First-principles data

gaseous ZrCl(NH2)2, name: diamidochlorozirconium; ωB97M-V//ωB97X-D3(BJ); Zr 4d share of the orbital emptied by vertical ionization 66 %; Zr 5s share of the orbital emptied by vertical ionization 29 %; root-mean-square radius of the orbital emptied by vertical ionization 1.6 Å